Compound & Symmetry & Theory & Result \\
\hline
AlBP2 & P3m1 & PBE+D3(BJ) & lattice constant a 3.263 Å; lattice constant c 18.23 Å; density 2.955 g/cm³; mean distance to the nearest neighbour 2.116 Å \\
MoSi2-type Al$_2$Os & - & PBE & volume 14 Å³/atom \\